Compound, Symmetry, System, Method, Remark, Result
Pt-Cu-In compound Pt2CuIn4, No. 166, "(10-11) slab, slab thickness = 11.0 Å", HSEsol, -, density of states within about 0.2 eV of the Fermi level 0.335 states/eV per atom
Hf2CrN3 (hafnium chromium nitride), No. 71, -, r2SCAN, -, density of states within about 0.2 eV of the Fermi level 0.247 states/eV per atom; spin polarisation near the Fermi level -10.13 %; largest spin moment on one atom 2.696 μB
Y-Fe-Ga compound Y2FeGa6, -, "(111) thin film, about 15 Å thick, orientation given in the ordered crystal's axes, with zinc in place of the outermost gallium", SOGGA, -, density of states within about 0.2 eV of the Fermi level 0.639 states/eV per atom; spin polarisation near the Fermi level -2.10 %; largest spin moment on one atom 1.955 μB
Cr-Rh compound Cr5Rh, No. 123, "(1 1 0) slab, slab thickness = 8.0 Å", r2SCAN, "doubtful: the cells may be in different spin or electronic states, so their differences needn't come from the stated change", density of states within about 0.2 eV of the Fermi level 0.892 states/eV per atom; spin polarisation near the Fermi level 57.38 %; largest spin moment on one atom 3.775 μB
Ca-Rh-Zn compound Ca2RhZn3, No. 194, "(10-10) slab, slab thickness = 4.6 Å", r2SCAN+SOC, -, density of states within about 0.2 eV of the Fermi level 0.668 states/eV per atom
Ta-Pd compound TaPd2, No. 139, "(0 0 1) slab, slab thickness = 12.5 Å", r2SCAN+SOC, -, density of states within about 0.2 eV of the Fermi level 0.617 states/eV per atom
Sc-Fe compound Sc5Fe, No. 12, -, PBEsol, -, density of states within about 0.2 eV of the Fermi level 1.227 states/eV per atom
IrRh2In4, R-3m, "(10-11) surface, 3.8 Å film", optB88-vdW, -, density of states within about 0.2 eV of the Fermi level 0.664 states/eV per atom
Y-Ti-Rh compound YTi2Rh3, No. 123, "(1 0 1) slab, slab thickness = 8.8 Å", LDA, -, density of states within about 0.2 eV of the Fermi level 0.919 states/eV per atom
Ti2VSi2, P4/mbm, "(100) surface, 6.4 Å film", r2SCAN, -, density of states within about 0.2 eV of the Fermi level 0.458 states/eV per atom; spin polarisation near the Fermi level -27.83 %; largest spin moment on one atom 2.083 μB
Ba-Pd-Cu compound Ba3Pd3Cu, -, "(001) thin film, about 15 Å thick, orientation given in the ordered crystal's axes, with zinc in place of the outermost palladium", optB88-vdW, -, density of states within about 0.2 eV of the Fermi level 0.606 states/eV per atom
Ti8ZnSb2, C2/m, "(100) surface, 13.5 Å film", HSE06, -, density of states within about 0.2 eV of the Fermi level 0.526 states/eV per atom